First-principles data

Compound  System  Method  Remark  Result
gas-phase reaction SiI2 → SiI + I  -  a collision-limit estimate on r²SCAN-D4//PBE0-D3(BJ)  not checked against measurements  log10 of an upper bound on the high-pressure rate constant in s⁻¹ (200 °C) -14.1; log10 of an upper bound on the high-pressure rate constant in s⁻¹ (300 °C) -8.9; log10 of an upper bound on the high-pressure rate constant in s⁻¹ (400 °C) -5.2
gas-phase reaction GaMe2(OSiMe3) → GaMe2 + OSiMe3  -  a collision-limit estimate on r²SCAN-D4//PBE0-D3(BJ)  not checked against measurements  log10 of an upper bound on the high-pressure rate constant in s⁻¹ (200 °C) -30.8; log10 of an upper bound on the high-pressure rate constant in s⁻¹ (300 °C) -22.1; log10 of an upper bound on the high-pressure rate constant in s⁻¹ (400 °C) -16.0
the gas-phase reaction MoCl4(NMe2) → MoCl3(NMe2) + Cl  -  a collision-limit estimate on ωB97M(2)//PBE0-D3(BJ)  not checked against measurements  log10 of an upper bound on the high-pressure rate constant in s⁻¹ (200 °C) -9.1; log10 of an upper bound on the high-pressure rate constant in s⁻¹ (300 °C) -4.6; log10 of an upper bound on the high-pressure rate constant in s⁻¹ (400 °C) -1.5
gas-phase reaction La(C5Me5)3 → La(C5Me5)2 + C5Me5  -  a collision-limit estimate on PBE0-D3(BJ)  not checked against measurements; the functionals disagree widely  log10 of an upper bound on the high-pressure rate constant in s⁻¹ (200 °C) -5.9; log10 of an upper bound on the high-pressure rate constant in s⁻¹ (300 °C) -0.8; log10 of an upper bound on the high-pressure rate constant in s⁻¹ (400 °C) 2.8
gas-phase reaction [Sn(OMe)4]2 → 2 Sn(OMe)4  -  a collision-limit estimate on ωB97M(2)//PBE0-D3(BJ)  not checked against measurements  log10 of an upper bound on the high-pressure rate constant in s⁻¹ (200 °C) 4.1; log10 of an upper bound on the high-pressure rate constant in s⁻¹ (300 °C) 6.9; log10 of an upper bound on the high-pressure rate constant in s⁻¹ (400 °C) 8.8
gas-phase reaction TiCl3(NHiPr) → TiCl3 + NHiPr  -  a collision-limit estimate on PBE0-D3(BJ)  not checked against measurements  log10 of an upper bound on the high-pressure rate constant in s⁻¹ (200 °C) -14.8; log10 of an upper bound on the high-pressure rate constant in s⁻¹ (300 °C) -8.7; log10 of an upper bound on the high-pressure rate constant in s⁻¹ (400 °C) -4.5
the gas-phase reaction Ti(OtBu)4 → Ti(OtBu)3 + OtBu  -  a collision-limit estimate on ωB97M(2)//PBE0-D3(BJ)  not checked against measurements  log10 of an upper bound on the high-pressure rate constant in s⁻¹ (200 °C) -23.7; log10 of an upper bound on the high-pressure rate constant in s⁻¹ (300 °C) -15.6; log10 of an upper bound on the high-pressure rate constant in s⁻¹ (400 °C) -9.9
gas-phase reaction InMe2(dmae) → InMe2 + dmae  dmae: 2-dimethylaminoethoxo  a collision-limit estimate on PBE0-D3(BJ)  not checked against measurements  log10 of an upper bound on the high-pressure rate constant in s⁻¹ (200 °C) -19.6; log10 of an upper bound on the high-pressure rate constant in s⁻¹ (300 °C) -12.6; log10 of an upper bound on the high-pressure rate constant in s⁻¹ (400 °C) -7.7
the gas-phase reaction ScCl3(OMe2) → ScCl3 + Me2O  -  a collision-limit estimate on ωB97M(2)//PBE0-D3(BJ)  not checked against measurements  log10 of an upper bound on the high-pressure rate constant in s⁻¹ (200 °C) 1.0; log10 of an upper bound on the high-pressure rate constant in s⁻¹ (300 °C) 3.9; log10 of an upper bound on the high-pressure rate constant in s⁻¹ (400 °C) 5.9
the gas-phase reaction Ga(NMe2)(OH)2 → Ga(OH)2 + NMe2  -  a collision-limit estimate on ωB97M-V//PBE0-D3(BJ)  not checked against measurements  log10 of an upper bound on the high-pressure rate constant in s⁻¹ (200 °C) -14.0; log10 of an upper bound on the high-pressure rate constant in s⁻¹ (300 °C) -8.3; log10 of an upper bound on the high-pressure rate constant in s⁻¹ (400 °C) -4.3
gas-phase reaction [La(SH)3]2 → 2 La(SH)3  -  a collision-limit estimate on CCSD(T)//PBE0-D3(BJ)  not checked against measurements  log10 of an upper bound on the high-pressure rate constant in s⁻¹ (200 °C) -11.1; log10 of an upper bound on the high-pressure rate constant in s⁻¹ (300 °C) -5.7; log10 of an upper bound on the high-pressure rate constant in s⁻¹ (400 °C) -1.9
gas-phase reaction Ru(acac)2(cod) → Ru(acac)2 + cod  acac: acetylacetonato, cod: 1,5-cyclooctadiene  a collision-limit estimate on ωB97M(2)//PBE0-D3(BJ)  not checked against measurements; far from the other functionals  log10 of an upper bound on the high-pressure rate constant in s⁻¹ (200 °C) -8.2; log10 of an upper bound on the high-pressure rate constant in s⁻¹ (300 °C) -2.9; log10 of an upper bound on the high-pressure rate constant in s⁻¹ (400 °C) 0.8
gas-phase reaction CrI → Cr + I  -  a collision-limit estimate on r²SCAN-D4//PBE0-D3(BJ)  not checked against measurements  log10 of an upper bound on the high-pressure rate constant in s⁻¹ (200 °C) -13.2; log10 of an upper bound on the high-pressure rate constant in s⁻¹ (300 °C) -8.4; log10 of an upper bound on the high-pressure rate constant in s⁻¹ (400 °C) -5.1
gas-phase reaction GeMe3(OEt) → GeMe2(OEt) + Me  -  a collision-limit estimate on PBE0-D3(BJ)  not checked against measurements  log10 of an upper bound on the high-pressure rate constant in s⁻¹ (200 °C) -17.1; log10 of an upper bound on the high-pressure rate constant in s⁻¹ (300 °C) -10.8; log10 of an upper bound on the high-pressure rate constant in s⁻¹ (400 °C) -6.4
gas-phase reaction ZnCl(OH) → Zn(OH) + Cl  -  a collision-limit estimate on ωB97M-V//PBE0-D3(BJ)  not checked against measurements  log10 of an upper bound on the high-pressure rate constant in s⁻¹ (200 °C) -31.8; log10 of an upper bound on the high-pressure rate constant in s⁻¹ (300 °C) -23.4; log10 of an upper bound on the high-pressure rate constant in s⁻¹ (400 °C) -17.5
gas-phase reaction InH2Br → InHBr + H  -  a collision-limit estimate on CCSD(T)//PBE0-D3(BJ)  not checked against measurements  log10 of an upper bound on the high-pressure rate constant in s⁻¹ (200 °C) -15.0; log10 of an upper bound on the high-pressure rate constant in s⁻¹ (300 °C) -9.5; log10 of an upper bound on the high-pressure rate constant in s⁻¹ (400 °C) -5.6
gas-phase reaction Al(NMe2)3 → Al(NMe2)2 + NMe2  -  a collision-limit estimate on ωB97M-V//PBE0-D3(BJ)  not checked against measurements  log10 of an upper bound on the high-pressure rate constant in s⁻¹ (200 °C) -23.3; log10 of an upper bound on the high-pressure rate constant in s⁻¹ (300 °C) -15.7; log10 of an upper bound on the high-pressure rate constant in s⁻¹ (400 °C) -10.3
the gas-phase reaction MoCl(OiPr)4 → MoCl(OiPr)3 + OiPr  -  a collision-limit estimate on r²SCAN-D4//PBE0-D3(BJ)  not checked against measurements  log10 of an upper bound on the high-pressure rate constant in s⁻¹ (200 °C) -11.8; log10 of an upper bound on the high-pressure rate constant in s⁻¹ (300 °C) -6.2; log10 of an upper bound on the high-pressure rate constant in s⁻¹ (400 °C) -2.3
gas-phase reaction CrCp2 → CrCp + Cp  -  a collision-limit estimate on PBE0-D3(BJ)  not checked against measurements; a ground state's spin is unsure  log10 of an upper bound on the high-pressure rate constant in s⁻¹ (200 °C) -19.7; log10 of an upper bound on the high-pressure rate constant in s⁻¹ (300 °C) -12.7; log10 of an upper bound on the high-pressure rate constant in s⁻¹ (400 °C) -7.8
gas-phase reaction Zr(nBu)(NMe2)3 → Zr(NMe2)3 + nBu  -  a collision-limit estimate on PBE0-D3(BJ)  not checked against measurements  log10 of an upper bound on the high-pressure rate constant in s⁻¹ (200 °C) -10.5; log10 of an upper bound on the high-pressure rate constant in s⁻¹ (300 °C) -5.2; log10 of an upper bound on the high-pressure rate constant in s⁻¹ (400 °C) -1.4
gas-phase reaction Ga(iPr-fmd)3 → Ga(iPr-fmd)2 + iPr-fmd  iPr-fmd: N,N'-diisopropylformamidinato  a collision-limit estimate on ωB97M-V//PBE0-D3(BJ)  not checked against measurements  log10 of an upper bound on the high-pressure rate constant in s⁻¹ (200 °C) -18.0; log10 of an upper bound on the high-pressure rate constant in s⁻¹ (300 °C) -10.9; log10 of an upper bound on the high-pressure rate constant in s⁻¹ (400 °C) -6.0
gas-phase reaction Hf(NH2)4 → Hf(NH2)3 + NH2  -  a collision-limit estimate on ωB97M-V//PBE0-D3(BJ)  not checked against measurements  log10 of an upper bound on the high-pressure rate constant in s⁻¹ (200 °C) -31.0; log10 of an upper bound on the high-pressure rate constant in s⁻¹ (300 °C) -22.5; log10 of an upper bound on the high-pressure rate constant in s⁻¹ (400 °C) -16.6
the gas-phase reaction SnBr3 → SnBr2 + Br  -  a collision-limit estimate on ωB97M-V//PBE0-D3(BJ)  not checked against measurements  log10 of an upper bound on the high-pressure rate constant in s⁻¹ (200 °C) 1.5; log10 of an upper bound on the high-pressure rate constant in s⁻¹ (300 °C) 4.1; log10 of an upper bound on the high-pressure rate constant in s⁻¹ (400 °C) 6.0
gas-phase reaction BMe2(SMe) → BMe2 + SMe  -  a collision-limit estimate on ωB97M-V//PBE0-D3(BJ)  not checked against measurements  log10 of an upper bound on the high-pressure rate constant in s⁻¹ (200 °C) -30.3; log10 of an upper bound on the high-pressure rate constant in s⁻¹ (300 °C) -21.7; log10 of an upper bound on the high-pressure rate constant in s⁻¹ (400 °C) -15.6
gas-phase reaction [LaI3]2 → 2 LaI3  -  a collision-limit estimate on r²SCAN-D4//PBE0-D3(BJ)  not checked against measurements  log10 of an upper bound on the high-pressure rate constant in s⁻¹ (200 °C) -0.7; log10 of an upper bound on the high-pressure rate constant in s⁻¹ (300 °C) 2.9; log10 of an upper bound on the high-pressure rate constant in s⁻¹ (400 °C) 5.4
the gas-phase reaction Ru(CO)4(PF3) → Ru(CO)4 + PF3  -  a collision-limit estimate on ωB97M(2)//PBE0-D3(BJ)  not checked against measurements  log10 of an upper bound on the high-pressure rate constant in s⁻¹ (200 °C) 1.9; log10 of an upper bound on the high-pressure rate constant in s⁻¹ (300 °C) 4.8; log10 of an upper bound on the high-pressure rate constant in s⁻¹ (400 °C) 6.9
gas-phase reaction YCp2(NHMe) → YCp2 + NHMe  -  a collision-limit estimate on r²SCAN-D4//PBE0-D3(BJ)  not checked against measurements  log10 of an upper bound on the high-pressure rate constant in s⁻¹ (200 °C) -21.0; log10 of an upper bound on the high-pressure rate constant in s⁻¹ (300 °C) -13.9; log10 of an upper bound on the high-pressure rate constant in s⁻¹ (400 °C) -9.0
gas-phase reaction LaCp2H → LaCp2 + H  -  a collision-limit estimate on r²SCAN-D4//PBE0-D3(BJ)  not checked against measurements  log10 of an upper bound on the high-pressure rate constant in s⁻¹ (200 °C) -15.0; log10 of an upper bound on the high-pressure rate constant in s⁻¹ (300 °C) -9.6; log10 of an upper bound on the high-pressure rate constant in s⁻¹ (400 °C) -5.9
gas-phase reaction MoO2Br2 → MoO2Br + Br  -  a collision-limit estimate on CCSD(T)//PBE0-D3(BJ)  not checked against measurements  log10 of an upper bound on the high-pressure rate constant in s⁻¹ (200 °C) -20.8; log10 of an upper bound on the high-pressure rate constant in s⁻¹ (300 °C) -14.1; log10 of an upper bound on the high-pressure rate constant in s⁻¹ (400 °C) -9.5
gas-phase reaction BCl2(OSiH3) → BCl(OSiH3) + Cl  -  a collision-limit estimate on ωB97M(2)//PBE0-D3(BJ)  not checked against measurements  log10 of an upper bound on the high-pressure rate constant in s⁻¹ (200 °C) -38.1; log10 of an upper bound on the high-pressure rate constant in s⁻¹ (300 °C) -28.4; log10 of an upper bound on the high-pressure rate constant in s⁻¹ (400 °C) -21.7
gas-phase reaction InMe3(thf) → InMe3 + THF  thf: tetrahydrofuran  a collision-limit estimate on ωB97M(2)//PBE0-D3(BJ)  not checked against measurements  log10 of an upper bound on the high-pressure rate constant in s⁻¹ (200 °C) 11.6; log10 of an upper bound on the high-pressure rate constant in s⁻¹ (300 °C) 12.8
gas-phase reaction PdCl2(tmeda) → PdCl2 + tmeda  tmeda: tetramethylethylenediamine  a collision-limit estimate on CCSD(T)//PBE0-D3(BJ)  not checked against measurements; spin-orbit coupling is treated only roughly; a large T1 diagnostic  log10 of an upper bound on the high-pressure rate constant in s⁻¹ (200 °C) -19.4; log10 of an upper bound on the high-pressure rate constant in s⁻¹ (300 °C) -12.6; log10 of an upper bound on the high-pressure rate constant in s⁻¹ (400 °C) -7.8